Calculated properties

| Compound | Symmetry | System | Theory | Remark | Result |
|---|---|---|---|---|---|
| tetragonal NiCoFe<sub>2</sub> | P4/mmm | in the unit cell of Fe<sub>2</sub>NiPt | SevenNet-0 (machine-learned potential) | - | single-crystal elastic constant C44 42.30 GPa; ν<sub>H</sub> 0.409 |
| rhombohedral BiCdSeS | R3m | - | DFT-LDA | - | near-Fermi-level density of states (DOS, window half-width ≈ 0.2 eV) 0.554 states/eV per atom |
| TiCo2As2 | P-3m1 | +1% uniaxial strain along [1-100] | DFT (PBEsol) | - | average volume per atom 14.3 Å³/atom |
| cubic TiCaS<sub>3</sub> | Pm-3m | - | DFT (PBEsol) | - | wavenumber of the lowest-lying optical phonon at the Brillouin zone centre (negative if imaginary) -105.0 cm^-1; reflectivity at 589 nm 58.81 %; refractive index at 589 nm 3.277; imaginary part of the refractive index at 589 nm 3.678; refractive index at 193 nm 1.470; imaginary part of the refractive index at 193 nm 1.073 |
| tetragonal CuBaO<sub>2</sub> | P4/nmm | - | DFT-LDA | doubtful | average volume per atom 14.0 Å³/atom |
| hexagonal InPt<sub>2</sub> | P6<sub>3</sub>/mmc | - | TPSS | - | near-Fermi-level density of states (DOS, window half-width ≈ 0.2 eV) 0.296 states/eV per atom |
| hexagonal Cu<sub>2</sub>NCl | P-6m2 | - | DFT (PBEsol) | doubtful: it includes the strain energy of another functional's geometry | formation energy from the elements 0.46 eV atom⁻¹ |
| monoclinic WCa<sub>2</sub>SeO<sub>8</sub> | P2/c | - | r2SCAN meta-GGA | - | hole effective mass (harmonic mean over directions) 2.348 m_0 |